Simulation summary

| compound | system | functional | remark | energy of the parent bulk crystal relative to the bulk monoclinic (P21/c) phase [meV per cation] |
|---|---|---|---|---|
| freestanding (112)-oriented tetragonal HfO₂ (P42/nmc) thin film with a thickness of 8 cation layers | both surfaces with 3 × (2 F in place of one O) per 36 Å² cell each, indexed to a 3.6 Å × 3.6 Å × 5.2 Å cell | LDA on r2SCAN+rVV10 geometries | not checked against measurements | 114.6 |